[r2SCAN+rVV10] (100)-oriented cubic CsAu surface in Fm-3m: ionization potential (IP) = 4.64 eV [expt.: CsAu (Pm-3m): ionisation energy 4 eV (photoemission threshold)]
[r2SCAN+rVV10] monoclinic ZnGa12As2Te13 in Cm: net spin moment = 0.00 Bohr magnetons per atom
[perturbation theory (r2SCAN)] monoclinic LiCuAsP3 in P21, temperature: 600, bands: hse06, carriers: holes, doping: 19: electronic relative permittivity εel provided to AMSET = 11.5
[DFT-r2SCAN] (111)-oriented cubic Na2O surface in Fm-3m: surface energy γ = 0.42 J/m2
[DFT-r2SCAN] Li3NiIr5Zn in P1, (101) surface: surface energy γ = 1.67 J/m2
[DFT-r2SCAN] rhombohedral YB in R-3m: 300 K resistivity of 8-nm-wide square nanowires calculated with the r²SCAN functional = 46.9 micro-ohm cm
[DFT-HSE06] orthorhombic Na3CuSn2Ge2 in Pmmn: calculated bandgap = 0.43 eV
[r2SCAN+rVV10] (0001)-oriented rhombohedral ordered Sb2Te1.5Se1.5 surface in R3m: surface energy γ = 0.17 J/m2
[DFT-HSE06] cubic ordered Mg0.125Zn0.875O in F-43m: calculated bandgap = 2.68 eV
[r2SCAN+rVV10] monoclinic Hg3Te2I2 in C2: formation enthalpy = -0.25 eV per atom
[DFT-r2SCAN] (001)-oriented monoclinic PtVB5As2P4O26 surface in P2: surface energy γ = 0.74 J/m2
[DFT-r2SCAN] cubic PaN in Fm-3m: volume per atom = 15.1 Å^3/atom